Simulation summary

a free-standing (100) film of 3 cation layers cut from antipolar orthorhombic (Pbca) HfO2, indexed on a 10.0 × 5.2 × 5.0 Å cell, bare
functional: r2SCAN+rVV10
remark: not checked against measurements; it may have no barrier to the lower form; only metastable
in-plane polar displacement of cations relative to anions at the film centre (magnitude): 0.081 Å
out-of-plane polar displacement of cations relative to anions at the film centre (magnitude): 0.014 Å

a free-standing (-101) film of 6 cation layers cut from monoclinic (P21/c) ZrO2, bare
functional: r2SCAN+rVV10
remark: not checked against measurements
in-plane polar displacement of cations relative to anions at the film centre (magnitude): 0.064 Å
out-of-plane polar displacement of cations relative to anions at the film centre (magnitude): 0.000 Å